Within r2SCAN+D3(BJ), LaFBr2 in P63/mmc (+1.5% uniaxial strain along [11-20], other dimensions held) is found to have an energy relative to the unstrained cell of 1.708 meV/atom and a uniaxial stress, positive in tension of 1.326 GPa.
As3AlN3P in P3m1 was studied in GGA-PBEsol (remark: without LO-TO splitting), where its highest zone-center phonon frequency equals 639 cm-1.
W2Rh3Zn in P4/mmm was studied in optB86b-vdW, where its volume equals 14.3 Å³/atom.
chalcopyrite silver aluminum sulfide was studied in GGA-PBEsol, where its formation energy equals -0.77 eV/atom.
Within HSE, C2PTa3 in P6_3/mmc is found to have a formation energy of -0.81 eV/atom.
Within B1WC, Al7Ca2GaO14 in P1 (remark: doubtful: it includes the strain energy of another functional's geometry) is found to have an energy of mixing from CaGa4O7 and CaAl4O7 in the C2/c structure of 0.946 meV/atom.
Al5Bi3Se3 in Pmm2 was studied in r²SCAN, where its hole mass (harmonic mean over directions) equals 0.130 m_e.
GaInPSb in Pmn2_1 (on the lattice of InGaAsSb) was studied in GGA-PBEsol, where its density of states within about 0.2 eV of the Fermi level equals 0.035 states/eV per atom.